We ran r2SCAN+SOC on Ta substituting for Hf (site 1 of 3) in Hf5N4 [R-3m] (1 in 20) (remark: doubtful: the average over energy may be far from the value at the Fermi level itself, and can even change the other way) and found that its density of states N(E) averaged over approximately E$_F$ ± 0.4 eV is 0.401 states/eV per atom.
We ran r2SCAN+rVV10 on K$_2$Rb$_3$AuO$_2$Te [Pmm2] (remark: doubtful: it includes the strain energy of another functional's geometry) and found that its formation energy from the elements is -1.20 eV atom⁻¹.
When Ca$_2$ScIn$_3$O$_8$ [Cm] is calculated with SevenNet-0 (machine-learned potential), the cell volume per atom is 12.9 Å³/atom.
We ran r2SCAN+rVV10 on neutral Rh$_{\mathrm{Fe}}$ in FeRhNi$_2$ [P4/mmm] (32-site supercell, all Δμ = 0 relative to the elemental phases) (remark: doubtful: it includes the strain energy of another functional's geometry) and found that its defect formation energy is 0.80 eV.
We ran r2SCAN+rVV10 on NiV$_2$O$_6$(010) [Amm2] (5.3-Å-thick slab) and found that its largest local spin magnetic moment μ$_{spin}$ is 1.550 μB.
When Mo$_3$CoNi$_2$Si$_3$ [Imm2] is calculated with HSE06, the density of states N(E) averaged over approximately E$_F$ ± 0.2 eV is 0.439 states/eV per atom.
We ran r2SCAN+rVV10 on Ti$_{\mathrm{Fe}}$ in FeVO$_4$ [Pnc2] (1 in every 4 substituted) (remark: not the ground state; doubtful: it includes the strain energy of another functional's geometry) and found that its substitution energy is -5.08 eV.
When LaY$_4$Au$_5$(110) [P4/mmm] (10.0-Å-thick slab) is calculated with r2SCAN+SOC, the calculated bandgap is 0.00 eV.
We ran r2SCAN on Pd$_4$AuIn(010) [C2/m] (7.8-Å-thick slab) (remark: doubtful) and found that its density of states N(E) averaged over approximately E$_F$ ± 0.2 eV is 0.602 states/eV per atom.
When Ti3Rh [Cmcm] is calculated with r2SCAN, the cell volume per atom is 15.6 Å³/atom.
We ran PBEsol on CoNi$_5$(11-20) [P-6m2] (3.7-Å-thick slab) and found that its E$_{vac}$ − E$_F$ is 4.58 eV.
When Cu$_{\mathrm{Ni}}$ (site 1 of 3) in TaNi$_7$ [P-6m2] (1 in every 21 substituted) is calculated with HSE06 (remark: doubtful: it includes the strain energy of another functional's geometry), the substitution energy is -0.42 eV.
When a Si(Te) center in Cu2HgSnTe4 [I-42m, #121] (1 out of 16) is calculated with r2SCAN+D3(BJ)-ATM+SOC (remark: doubtful: it includes the strain energy of another functional's geometry), the substitution energy is 1.62 eV.
We ran HISS on SrAu$_2$SiSe$_4$ [I222] and found that its calculated minimum direct band gap is 2.295 eV and its hole effective mass m$_h$* harmonically averaged over directions is 0.460 m_e.
We ran r2SCAN on neutral Y$_{\mathrm{Al}}$ (site 1 of 3) in LaY$_2$Al$_9$ [C2/m] (36-site supercell, all Δμ = 0 relative to the elemental phases) and found that its defect formation energy is 1.92 eV.
When Cd$_4$HgS$_2$Se$_3$(11-20) [R3m] (8.5-Å-thick slab) is calculated with PBEsol, the IP is 5.70 eV.